crystal & space group & method & result \\
\hline
MoBO4 & #141 & r2SCAN & maximum local moment m$_{max}$ 0.51 μ_B; net magnetization 0.00 T; energy of the lowest non-ferromagnetic order relative to the ferromagnetic state -77 meV per magnetic atom \\
Sr2MnAlO5 & Ima2 & r²SCAN+U & maximum local moment m$_{max}$ 3.28 μ_B; net magnetization 0.00 T; energy of the lowest non-ferromagnetic order relative to the ferromagnetic state -8.9 meV per magnetic atom \\
RbMn$_{2}$HTe$_{2}$ & P4/mmm & r²SCAN+rVV10 & maximum local moment m$_{max}$ 3.82 μ_B; net magnetization 0.00 T; energy of the lowest non-ferromagnetic order relative to the ferromagnetic state -294.1 meV per magnetic atom \\
TaVN$_{3}$ & Pnma & r2SCAN & maximum local moment m$_{max}$ 0.52 μ_B; net magnetization 0.00 T; magnitude of the spin polarisation of the Fermi-level density of states 0.0 %; energy of the lowest non-ferromagnetic order relative to the ferromagnetic state -10 meV per magnetic atom \\